Computed values

According to DFT (r2SCAN), Y₃AsTe₂ [P3̄m1, No. 164] (+1.5% (0001) biaxial strain) has a DOS within ~0.2 eV of EF of 0.444 states/eV per atom, an E(ε) − E(0) of 3.994 meV atom⁻¹ and an average in-plane stress (tensile positive) of 1.481 GPa.
At the hybrid DFT (HSE06) level, TaGa [P21/m] shows a V/N of 16.2 Å3/atom.
According to DFT (r2SCAN), Pd₃Ti [I4/mmm, No. 139] has an intrinsic resistivity at 300 K of 14.1 μΩ cm.
According to r²SCAN+SOC, In₄GaAs₅ [Cm, No. 8] (remark: doubtful: it includes the strain energy of another functional's geometry) has an E_form of -0.40 eV atom⁻¹.
According to DFT (r2SCAN), Zn₄BeSe₂Te₃ [Cm, No. 8] (under an applied pressure of 3 GPa) has a longest Te–neighbour distance in the first coordination sphere of 2.608 angstrom and a ΔV/V of -4.650 %.
At the HSE03 level, In₄NP₂As [Pmm2, No. 25] shows a DOS within ~0.4 eV of EF of 0.025 states/eV per atom.
According to PET-OMAD-S (machine-learned potential), TiRhAl2 [P-6m2] has an E_form of -0.50 eV atom⁻¹.
According to GW (G₀W₀@r²SCAN), CaGe₃S₄ [Pm, No. 6] (+2.4% (010) biaxial strain) has a computed Eg (direct) of 1.198 eV.
According to DFT (PBEsol), MgSrS₂O₈ [R3̄, No. 148] has a computed Eg (direct) of 6.163 eV.
At the DFT (r2SCAN) level, Cd4Se3Te [Pmm2] (remark: without LO-TO splitting) shows an ω_max(Γ) of 183 cm-1.
At the hybrid DFT (HSE06) level, PbHg2MgTe3S [P1] shows a computed VBM–CBM gap of 1.50 eV.
According to PET-OMat-S+D3(BJ) (machine-learned potential), ThK₂Br₆ [P3̄1m, No. 162] has a V/N of 39.4 Å3/atom.
At the MACE-MPA-0 (machine-learned potential) level, Mg5TeSe4 [Immm] shows a bulk modulus K of 58 GPa.
At the N12 level, Ga₂AgLiSe₄ [I4̄, No. 82] shows an effective mass of electrons of 0.15 m₀.
According to DFT-LDA, MnTe (manganese telluride) [Cmc2₁, No. 36] (+1.2% (100) biaxial strain) has a magnetic moment of 0.00 μ_B/atom.
According to PET-OMAD-S (machine-learned potential), AlInSc₂N₄ [R3m, No. 160] (+2.25% (0001) biaxial strain) has an E(ε) − E(0) of 14.87 meV atom⁻¹ and an average in-plane stress (tensile positive) of 9.633 GPa.
According to DFT (PBEsol), Au₈MnTi₃ [Immm, No. 71] (remark: doubtful: it relaxed to a cell whose proportions differ from the given one's by over 8%) has a DOS within ~0.4 eV of EF of 0.539 states/eV per atom, a spin polarization ratio near the Fermi energy of 5.34 %, a Voigt–Reuss–Hill shear modulus of 49.85 GPa, an E_VRH of 136.2 GPa, an ω_max(Γ) of the simulation cell of 247.4 cm-1 and a largest single-site spin moment (m_max) of 4.072 μ_B.
According to DFT (r2SCAN), Cd₄S₂SeTe [R3m, No. 160] (-0.75% strain applied along the [11̄00] axis) has a lowest ω_opt(Γ) (< 0 if imaginary) of 23.98 cm-1.
According to DFT (r2SCAN), InRh₂Ru [Fm3̄m, No. 225] has a DOS within ~0.2 eV of EF of 1.068 states/eV per atom, a Fermi velocity averaged over the Fermi surface of 2.511 10⁵ m/s, a spin polarization ratio near the Fermi energy of -67.08 % and a largest single-site spin moment (m_max) of 2.393 μ_B.
According to MACE-MPA-0 (machine-learned potential), Al₄SrBaO₈ [P3̄1m, No. 162] has an E_form of -3.21 eV atom⁻¹.
At the SevenNet-0 (machine-learned potential) level, NbWGe₂Si₂ [Cm, No. 8] shows a Voigt–Reuss–Hill shear modulus of 49.74 GPa, an E_VRH of 135.3 GPa, a Hill-averaged Poisson ratio of 0.360, a longitudinal wave velocity of the polycrystalline aggregate of 5.117 km/s, a transverse acoustic velocity vT in polycrystalline form of 2.391 km/s and a Debye temperature from elastic constants of 323.5 K.
According to hybrid DFT (HSE06), PbHf₄Ge [I422, No. 97] has a V/N of 21.2 Å3/atom.
According to PET-OMat-S (machine-learned potential), Sc₂CH₂ [P3̄m1, No. 164] (-0.5% (0001) biaxial strain) has an E(ε) − E(0) of 0.441 meV atom⁻¹ and an average in-plane stress (tensile positive) of -1.319 GPa.
At the DFT (PBEsol) level, Zn₃Ni₂Rh [P4/mmm, No. 123] shows an elastic modulus C33 of 246.6 GPa, an elastic modulus C44 of 116.7 GPa, a direction-averaged Drude plasma frequency of 4.821 eV, a basal-plane Drude plasma energy ħω_p of 5.095 eV, a c-axis Drude plasma frequency of 4.220 eV and an orientationally averaged ρλ figure of merit of 12.70 10⁻¹⁶ Ω m².